Computed values

According to RPBE on r²SCAN geometries, Sn substituted at the Ni position in non-crystalline Ni₅₀Ta₅₀ (arithmetic mean over sites) (remark: not checked against measurements; a learned potential made the glass; only 1 site gave a value; sites were chosen for an easy hop of the host's atom) has an Em (hop into adjacent Ni vacancy) of 2.63 eV.